Computed values

## a-Al₂O₃ on a-In₃GaZn₂O₈, In atom (bonded to 5 O at 2.06 to 2.31 Å and 1 F at 2.27 Å; bonded to the added F; 6.6 Å into the amorphous In3GaZn2O8 from the other interface) at an O vacancy with added 2 F (charge 0; 6.6 Å into the amorphous In3GaZn2O8 from the interface) in a stack
PBEsol ΔSCF on HSE06 geometries results
remark: atoms' shifts narrowly missed their lab check; one small model of the interface; includes a wider rearrangement of the stack
In 3d BE shift vs. the same atom without the defect: 0.37 eV
initial-state In 3d binding energy shift relative to the same atom in the defect-free structure: 0.31 eV
core-hole screening contribution to the In 3d shift with respect to the same atom in the absence of the defect: 0.06 eV

## WS2, recoiling S atom, 2H polytype, bonded to 3 W, 150-atom cell at 0 K, at r2SCAN+rVV10's lattice, kicked about 3° off [10-10], 65° from pointing at a bonded neighbour, on a line that passes 1.4 Å from the W atom 3.7 Å ahead, one trajectory after a recoil of 24.8 eV
PBEsol on r²SCAN geometries results
remark: not checked against measurements
stored defect energy after relaxation: 6.12 eV